Computed values

Formula & System & Functional & Remark & S–H separation at the saddle point for the bond that breaks [Å] & Lower bound on the saddle-point imaginary frequency [cm-1] & ZPE(TS) − ZPE(separated reactants) [eV] \\
\hline
clean TiN (100) facet & reaction MeSH → SMe* + H* (by S-H scission, on the surface's metal atoms; MeSH = methanethiol), simulation cell cross-section 1.16 nm² & r²SCAN+rVV10 & a structure isn't fully relaxed & 1.77 & 1006 & -0.12 \\
clean Cu(111) surface & reaction OctSH → C8H17S* + H* (by S-H scission; OctSH = 1-octanethiol), simulation cell cross-section 1.48 nm² & r²SCAN+rVV10 & - & 1.71 & 1000 & -0.19 \\